DFT results

[PBEsol ΔSCF on r²SCAN+rVV10 geometries] bare, unpassivated (001) surface of the monoclinic polymorph of HfO2, surface O atom (bonded to 4 Hf; 2.8 Å below the adsorbate-free surface's top heavy atom) beside reacted H2O (split into OH (on Hf) and H (on O)), at a coverage of 0.95/nm² (remark: its lab check passed, but had no case like this; the surface is metastable, as it has a lower form; other products may be lower): O 1s XPS binding energy referred to the vacuum level of the surface before adsorption and calibrated to a single measured peak = 536.40 eV, ΔBE(O 1s) vs. the substrate peak = 0.22 eV
[r²SCAN ΔSCF on r²SCAN+rVV10 geometries] (101)-oriented α-cristobalite SiO2 with surface concentrations of 2.4 × 10¹⁴ OSi(CH3)3/cm² and 2.4 × 10¹⁴ OH/cm², O atom (in C3H6O2; bonded to C, and to Si of the surface) of reacted EtCOOH (turned into C4H9O2 (with CH3 from the slab, on Si)), at a coverage of 0.61/nm² (remark: its lab check passed, but had no case like this; one of several forms of this termination; other products may be lower): O 1s XPS binding energy referred to the vacuum level of the surface before adsorption and calibrated to a single measured peak = 536.37 eV, ΔBE(O 1s) vs. the substrate peak = -0.89 eV, initial-state contribution to the O 1s core-level shift relative to the substrate peak = -0.74 eV, relaxation contribution to the O 1s chemical shift with respect to the substrate peak = -0.15 eV
[r²SCAN ΔSCF on r²SCAN+rVV10 geometries] hydroxylated α-Al2O3(0001), with 15.3 bridging OH per nm², surface O atom (bonded to 2 Al, and to Al of the adsorbate; accepting an H bond from O; 0.1 Å above the adsorbate-free surface's top heavy atom) beside the adsorbed product of the step O-SiMe3* + AlMe3 → O-AlMe2* + SiMe4 (earlier: SiMe3(NMe2) binds at O-H and loses NMe2 as HNMe2), coverage 0.73 per nm² (remark: its lab check passed, but had no case like this; the product may have lower forms): O 1s XPS binding energy referred to the vacuum level of the surface before adsorption and calibrated to a single measured peak = 534.07 eV, ΔBE(O 1s) vs. the substrate peak = -0.17 eV, initial-state contribution to the O 1s core-level shift relative to the substrate peak = -0.47 eV, relaxation contribution to the O 1s chemical shift with respect to the substrate peak = 0.30 eV
[r²SCAN ΔSCF on r²SCAN+rVV10 geometries] amorphous InGaZnO4 with 6.9 OH per nm², surface O atom (bonded to H and 2 Zn, and to Si of the adsorbate; 1.7 Å below the adsorbate-free surface's top heavy atom) beside intact adsorbed SiCl4, coverage 0.86 per nm² (remark: its lab check passed, but had no case like this; one small patch, and a learned potential made the glass; the surface is metastable, as it has a lower form; at best metastable, as a reacted form is lower): O 1s XPS binding energy referred to the vacuum level of the surface before adsorption and calibrated to a single measured peak = 537.51 eV, ΔBE(O 1s) vs. the substrate peak = 2.96 eV, initial-state contribution to the O 1s core-level shift relative to the substrate peak = 1.78 eV, relaxation contribution to the O 1s chemical shift with respect to the substrate peak = 1.18 eV
[RPBE ΔSCF on r²SCAN+rVV10 geometries] uncovered (0001) face of ruthenium, O atom (in C9H10O3Ru; bonded to C) of reacted tricarbonyl(2,3-dimethylbutadiene)ruthenium (split into C8H10O2Ru (on Ru) and CO (on Ru)), at a coverage of 0.99/nm² (remark: its lab check passed, but had no case like this; other products may be lower; a charge-transfer final state, so the main line may lie higher): O 1s binding energy (referenced to the Fermi level, calibrated to one measured line) = 532.32 eV
[RPBE ΔSCF on r²SCAN+rVV10 geometries] Mo(110), with half a layer of O in threefold hollows (2×1), surface O atom (bonded to 3 Mo, and to Hf of the adsorbate; 0.1 Å above the adsorbate-free surface's top heavy atom; one of 2 alike) beside intact adsorbed Hf(NMe2)4, coverage 0.89 per nm² (remark: its lab check passed, but had no case like this; partly dissociated, with a bond stretched by over 18%; at best metastable, as a reacted form is lower): O 1s binding energy (referenced to the Fermi level, calibrated to one measured line) = 530.74 eV
[r²SCAN ΔSCF] amorphous SiO2 film with Mo(110) top and bottom electrodes and 1.8 × 10¹⁴ cm⁻² of extra oxygen, O atom (bonded to 1 Si at 1.65 Å and 3 Mo at 2.17 to 2.44 Å; 1.5 Å into the amorphous SiO2 from the electrode's outer plane) in a stack (remark: atoms' shifts narrowly missed their lab check; one small model of the interface; the stack has a lower, rebuilt form; the oxide's binding energies are probably too high): O 1s binding energy relative to the Fermi level, calibrated to one measured line = 531.65 eV